SnPbSi2Se6 (P312); r2SCAN+rVV10 (remark: doubtful: the gap is so narrow that the bands may be inverted); conduction-band effective mass: 0.41 m₀
tetragonal Au6Cu (P4/mmm, No. 123); SevenNet-l3i5 (machine-learned potential); formation energy from the elements: 0.05 eV atom⁻¹
cubic ordered Mo3Ge0.5Si0.5 (Pm-3, No. 200); TPSS; electronic DOS in a window of about ±0.2 eV centered on the Fermi energy: 0.505 states/eV per atom
orthorhombic CaIrCu (Imma, No. 74), constrained to the CaIrPd lattice; r²SCAN; ρ(300 K): 48.8 μΩ·cm
cubic MgTiIrGa (F-43m, No. 216); M05; calculated bandgap energy: 2.45 eV
cubic LiTiPdTl (F-43m, No. 216), constrained to the LiTiPdAl lattice; GGA-PBEsol; calculated bandgap energy: 0.75 eV
orthorhombic Al2S2Se (Imm2, No. 44); GGA-PBEsol (remark: doubtful); average ε_∞: 5.513; directionally averaged lattice thermal conductivity κ_L at 300 K: 11.07 W/m-K; orientation-averaged phonon thermal conductivity at 300 K for isotopically pure material: 11.44 W/m-K; direction-averaged n(0): 2.348
triclinic TeSe3O (P1, No. 1), -1% (010) biaxial strain; MACE-MPA-0 (machine-learned potential); lowest zone-center optical phonon frequency (negative if imaginary): 26.11 cm⁻¹
Pt3B (P6322); optB88-vdW (remark: doubtful: it includes the strain energy of another functional's geometry); formation energy from the elements: -0.13 eV atom⁻¹
trigonal ordered K0.5Li0.5BeBi (P-3m1, No. 164); mBEEF; conduction-band effective mass: 0.16 m₀
InGa6P7 (R3m); GGA-PBEsol (remark: without LO-TO splitting); highest Γ-point phonon frequency: 385 cm⁻¹
orthorhombic ordered Sc0.2In0.4Ga0.4N (Imm2, No. 44); PET-MAD-S 1.6+D3(BJ) (machine-learned potential); lowest zone-center optical phonon frequency (negative if imaginary): 83.24 cm⁻¹; directionally averaged lattice thermal conductivity κ_L at 300 K: 54.64 W/m-K; orientation-averaged phonon thermal conductivity at 300 K for isotopically pure material: 56.48 W/m-K
rhombohedral MgBi2HfO6 (R3, No. 146), shear strain of +4.5% between the [11-20] and [0001] directions; MS0; E_strained − E_unstrained: 3.698 meV per atom; stress in shear: 1.854 GPa
tetragonal ordered TaSi1.5Ge0.5C2 (I-4m2, No. 119); MACE-MPA-0 (machine-learned potential) (remark: without LO-TO splitting); highest Γ-point phonon frequency: 572 cm⁻¹
rhombohedral Ba2Co2Zn (R-3m, No. 166); r²SCAN (remark: without LO-TO splitting); highest Γ-point phonon frequency: 257 cm⁻¹
tetragonal Hf4PdHg (P4/mmm, No. 123); HSE; electronic DOS in a window of about ±0.2 eV centered on the Fermi energy: 0.457 states/eV per atom